DFT results

Calculations on the (100) surface plane of CoNiSi₄ (No. 12) (12.3 Å thick) with DFT (PBEsol) yield a surface formation energy of 1.56 J/m^2.

With PBE+D2, we obtain for a sheet of arsenious oxide (No. 43) (1 ML) a cleavage energy Ecl of 0.20 J/m^2.

Calculations on lead on the aluminum site (next to 6 Al, 1 Cu and 4 Pt) in PtCuAl₃ (No. 164) (1/18 substitution) with DFT (PBE) yield an energy of substitution of 2.62 eV.

Calculations on the (010) surface plane of Pd₅PtGe₃ (No. 38) (17.3 Å thick) with DFT (PBEsol) yield a DOS within ~0.2 eV of EF of 0.266 states/eV per atom.

Calculations on a (111) film of TiH2 (about 10 Å thick, with Cl for the outermost H) with DFT (PBE) yield a work function of 3.81 eV.

With DFT (PBE), we obtain for the (11-20) surface plane of Cr₂CO (No. 187) (4.1 Å thick) (remark: doubtful) a DOS within ~0.2 eV of EF of 1.010 states/eV per atom.

Calculations on the (0001) surface of La3Sc (P63/mmc) (14.2 Å film) with DFT-LDA yield a surface formation energy of 1.00 J/m^2.

With DFT (PBEsol), we obtain for the (11-20) surface plane of InGaSb₂ (No. 156) (4.5 Å thick) an ionisation energy of 5.09 eV.

With rSCAN, we obtain for Se substituting for S (next to 2 Cd, 1 Co and 1 Sb) in CoCdSb2S2 (Pm) (1 in 8) a DOS within ~0.4 eV of EF of 0.254 states/eV per atom.

With PET-OMAD-S+D3(BJ) (machine-learned potential), we obtain for Ga4Al2P5N (C2) a G_VRH of 48.93 GPa, a Young's modulus (Voigt–Reuss–Hill average) of 125.6 GPa, a highest zone-center phonon frequency of the computed cell of 600.8 1/cm, a formation energy referenced to the I-4m2 phases of Ga₂AlN₃ and Ga₂AlP₃ of 58.76 meV per atom, a ν_VRH of 0.283 and a calculated Vickers hardness (empirical relation) of 7.388 GPa.

Calculations on the (0001) surface plane of V₂Mn (No. 164) (13.0 Å thick) with SevenNet-l3i5 (machine-learned potential) yield a surface formation energy of 2.96 J/m^2.

With optB88-vdW, we obtain for arsenic on the selenium site in wurtzite cadmium(II) selenide (No. 186) (1/18 substitution) (remark: doubtful: it includes the strain energy of another functional's geometry) an energy of substitution of 2.07 eV.

Calculations on the (110) surface plane of B2 PdCu (No. 221) (8.5 Å thick) with EAM (force field) (remark: doubtful: this method may have relaxed the cell to another structure than the given one) yield a surface formation energy of 1.53 J/m^2.

Calculations on the (010) surface plane of ScZrGa₂Ge₂ (No. 38) (3.9 Å thick) with r2SCAN+SOC yield a work function of 4.12 eV.

With RPBE, we obtain for the (111) surface of Ag3Pd (Pm-3m) (9.4 Å film) (remark: doubtful: it includes the strain energy of another functional's geometry) a surface formation energy of 0.79 J/m^2.

Calculations on Ag4WO4 (I4/mmm) with PET-OMat-S+D3(BJ) (machine-learned potential) yield a cell volume per atom of 14.2 Å³/atom.

With PBE+D3(BJ), we obtain for phosphorus on the selenium site in 1T-titanium(IV) selenide (25% P doping) a DOS within ~0.4 eV of EF of 0.439 states/eV per atom.

Calculations on Cu₃In₂AlO₆ (No. 12) with DFT (PBE) yield a formation energy per atom of -1.42 eV atom⁻¹.

Calculations on a sheet of dicopper sulfate (No. 70) (2-layer stack) with rVV10 yield a hole conductivity effective mass (directional harmonic mean) of 2.191 m₀.

Calculations on selenium on the phosphorus site in boron subphosphide (No. 166) (1/4 substitution) with DFT (PBE) (remark: doubtful) yield a total magnetic moment per cell of 0.332 Bohr magnetons and a largest local magnetic moment (spin contribution) of 0.154 Bohr magnetons.

With DFT (PBEsol), we obtain for the (001) surface plane of C49 hafnium disilicide (No. 63) (3.6 Å thick) a mean nearest-neighbour distance of 2.493 angstrom, a film thickness measured between the outermost atomic centers of 2.114 angstrom and a min. internuclear distance of 2.377 angstrom.

Calculations on a sheet of beta-InSe (P63/mmc) (1 layer) with DFT-LDA yield an ionisation energy of 6.23 eV.

With DFT-LDA, we obtain for a neutral iridium-on-tungsten antisite in IrWO₅ (No. 38) (calculated in a cell of 28 atoms) a DOS within ~0.4 eV of EF of 0.310 states/eV per atom.

Calculations on the (001) surface plane of WNbSi₄ (No. 141) (8.0 Å thick) with PET-MAD-S 1.6 (machine-learned potential) yield a surface formation energy of 2.06 J/m^2.

With DFT (PBEsol), we obtain for the (010) surface of GaAl4As5 (Cm) (8.0 Å film) a calculated band gap of 1.03 eV.

Calculations on the (10-10) surface plane of WZ indium monoarsenide (7.6 Å thick) with DFT (PBE) yield an ionisation energy of 4.93 eV. Experiment gives InAs (F-43m) an ionisation energy of 5.3 eV (photoemission threshold).

With PET-OMAD-S (machine-learned potential), we obtain for the (100) surface of MgAg3 (I4/mmm) (4.1 Å film) a surface formation energy of 1.12 J/m^2.

Calculations on a neutral arsenic vacancy in K₂CuAs (No. 63) (calculated in a cell of 32 atoms) with DFT (PBE) (remark: doubtful: the moment doesn't fit the electron count, so bands are partly filled on this k-mesh) yield a total magnetic moment per cell of 0.894 Bohr magnetons and a largest local magnetic moment (spin contribution) of 0.023 Bohr magnetons.

Calculations on SnGeCSiO₈ (No. 44) with DFT (PBE) yield a hole conductivity effective mass (directional harmonic mean) of 2.868 m₀.

With PBE+D3(BJ), we obtain for a neutral Se-on-Te antisite (next to 3 In) in In3GaTe2Se2 (P3m1) (32-atom cell) a mean outward displacement of first-shell atoms from the defect site of -0.061 angstrom and a maximum displacement of a host atom from its unrelaxed position of 0.062 angstrom.

Calculations on the (100) surface plane of GeTiO₄ (No. 113) (4.6 Å thick) with DFT (PBE) yield an ionisation energy of 8.13 eV.

Calculations on the (110) surface of YCu (Pm-3m) (4.8 Å film) with DFT (PBEsol) yield a work function of 3.18 eV.